With HSE06+D3, we obtain for Y12BiIn11S36 [Pm] a formation energy of -1.46 eV/atom.